Al₃NP₂ in #119 / DFT (PBEsol) / formation enthalpy: -0.7 eV/atom
MgCuGa in I4mm / DFT-LDA / formation enthalpy: -0.1 eV/atom
B7P3As2Sb2 in R3m / DFT (PBEsol) / formation enthalpy: 0.0 eV/atom
As₂Cs₂SSe₄Te in #1 / DFT-LDA (remark: doubtful: it includes the strain energy of another functional's geometry) / formation enthalpy: -0.4 eV/atom
As₃In₆PSb₂ in #156 / DFT (PBEsol) / formation enthalpy: -0.1 eV/atom
Ge4SSe2Te in R3m / HSE06 hybrid DFT (remark: doubtful: it includes the strain energy of another functional's geometry) / formation enthalpy: -0.1 eV/atom
LaNbSe₄ in #88 / DFT-LDA (remark: doubtful: it includes the strain energy of another functional's geometry) / formation enthalpy: -1.0 eV/atom
Au₃Cl₃Cs₃K₂Rb in #8 / SCAN+rVV10 / formation enthalpy: -1.3 eV/atom
Y3Zn2CdIn6 in C2/m / DFT (PBEsol) / formation enthalpy: -0.4 eV/atom
Ag₃Au₂Ca in #44 / TPSS (remark: doubtful: it includes the strain energy of another functional's geometry) / formation enthalpy: -0.3 eV/atom
ordered PdIn₀.₅Al₀.₅ in #194 / mBEEF / formation enthalpy: -0.8 eV/atom
ZnSn2O5 in Cmcm / DFT-LDA (remark: doubtful: it includes the strain energy of another functional's geometry) / formation enthalpy: -1.7 eV/atom
CsInF2Cl2 in P4/mmm / PBEsol+D3(BJ) / formation enthalpy: -2.2 eV/atom
Sn2MgO2Cl2 in C2/m / rVV10 / formation enthalpy: -1.8 eV/atom
RbCrF6 in R-3 / r2SCAN meta-GGA / formation enthalpy: -2.7 eV/atom
Cl₃FK₂V in #71 / HSE06 hybrid DFT (remark: not the ground state) / formation enthalpy: -2.3 eV/atom
GeIrRuSi in #65 / SevenNet-l3i5 (machine-learned potential) / formation enthalpy: -0.3 eV/atom
AlInLi₂Se₄ in #82 / AM05 (remark: doubtful: it includes the strain energy of another functional's geometry) / formation enthalpy: -0.9 eV/atom
Mg₂Pb₄Se₅Te in #156 / vdW-DF / formation enthalpy: -0.7 eV/atom
Sn₂Ta in #140 / r2SCAN meta-GGA / formation enthalpy: 0.0 eV/atom
IMgNaTe in #156 / RPA@r2SCAN / formation enthalpy: -1.3 eV/atom
vacancy-ordered double perovskite Br₆Rb₂Te / r2SCAN meta-GGA / formation enthalpy: -1.3 eV/atom
AlCo₂Si₂ in #164 / r2SCAN meta-GGA / formation enthalpy: -0.5 eV/atom
LuNaPo₂ in #166 / r2SCAN+D3(BJ)-ATM+SOC / formation enthalpy: -1.1 eV/atom